Simulation summary

When the first transition state in the aqueous cleavage of the Si-Si bond of Si(NH2)3-SiH3 (a cluster model of silicon-rich nitride) by HF2⁻ (3 further explicit waters, etchant at 1 mol/L, associative path; at this point: Si-F forms) is calculated with B3LYP-D4/C-PCM, the Si-Si bond distance (bond to the leaving group) is 2.333 Å, the absolute value of the imaginary frequency is 110 cm^-1, the Si-F distance (forming bond) is 2.342 Å and the angle between the forming bond and the leaving-group bond is 75 °.
When an extra Sb atom in hydrogenated amorphous silicon carbide (SiC:H) with 42% H (charge state +1, averaged over the lowest-energy site in each cell) is calculated with r²SCAN (remark: the glass is a bond-switching model), the total spin moment of the cell is 0.0 μB.
We ran optB88-vdW//rev-vdW-DF2 on the dissociation of adsorbed SiCl₄ into adsorbed SiCl₃ and adsorbed Cl on the Si-terminated (111) surface of CoSi₂ precovered with 9.0 Cl per nm² (lateral cell area: 1.12 nm²) (remark: the same calculation in rev-vdW-DF2 missed its lab check on clean surfaces' barriers; the surface itself rearranges; the barrier may be too high, as the path starts above the reactants' lowest state; the saddle has no imaginary mode on a rigid slab; the layer rearranges into a higher form than its reference, and a lower one may exist; may include a further rebuilding of the surface; the saddle is mainly another motion than the bond's breaking) and found that its activation energy from the adsorbed reactant is 2.93 eV.
We ran r²SCAN on an O atom (bonded to 2 Ga and 2 Zn at 1.90 to 2.09 Å) in a-GaZnO (Ga:Zn = 2:1) (defect-free quenched configuration #8) (remark: such values missed their lab check; a learned potential made the glass) and found that its ¹⁷O quadrupole coupling C_Q (eQV_zz/h) is -2.09 MHz and its EFG asymmetry parameter η is 0.84.
When SiClI₂* → SiI₂* + Cl* on the Mo/Si-terminated (110) surface of tetragonal MoSi₂ is calculated with r²SCAN+rVV10//rev-vdW-DF2 (remark: not checked against measurements), the ΔE_rxn (species adsorbed separately) is 0.12 eV.
When a Zn-for-Ga substitution adjacent to a Ca-for-Ga substitution in wurtzite GaN (space group P6₃mc) (charge -1, spin 1/2, about Cs symmetry, nucleus: N with 2 Ga at 1.92 Å, 1 Zn at 2.03 Å and 1 Ca at 2.23 Å, with the most spin) is calculated with PBEsol on HSE06 geometries, the isotropic hyperfine parameter A_iso of ¹⁴N is 16.8 MHz, the ¹⁴N dipolar HFCC A_dip (A∥ = A_iso + 2A_dip) is 23.7 MHz, the e²Qq/h (¹⁴N) is 1.86 MHz and the local spin population from Voronoi analysis is 0.509 electrons.
When the nearest metal to an H on metal at an O vacancy holding one H (charge -1; with two electrons trapped on metals) in reduced-density amorphous InGaZnO₄ (ρ = 5.53 g cm⁻³) is calculated with r²SCAN ΔSCF (remark: not checked against measurements; a learned potential made the glass; some sites may ionize in a larger cell; some sites aren't minima in HSE06; some sites include a lasting rearrangement of the glass; most sites are probably less stable than at charge +1), the dispersion (1 s.d.) of gallium 2p core-level shifts among the 15 such sites occupied by gallium is 0.34 eV.
When an O atom (bonded to 3 In; 3.34 Å from the defect) at interstitial H (charge -1; as H on metal; nearest metals Ga at 1.5 Å, In at 2.3 Å, Ga at 3.2 Å, In at 3.3 Å and Ga at 3.3 Å) in a-InGaO (In:Ga = 1:1) is calculated with r²SCAN (remark: not checked against measurements; a learned potential made the glass; usually not the lowest form at this charge; without the cell's charged background, about 0.2 eV higher per unit of positive charge; with the core hole its sign may differ), the initial-state O 1s binding energy relative to the average for oxygen in the defect-free film is -0.49 eV and the initial-state O 1s core-level shift (CLS) from the same atom's binding energy in the pristine structure is 0.04 eV.